crystal & space group & method & ΔE_f [eV atom⁻¹] \\
\hline
KNa₄Cl₅ & Immm & PET-OMAD-S+D3(BJ) (machine-learned potential) & -2.0 \\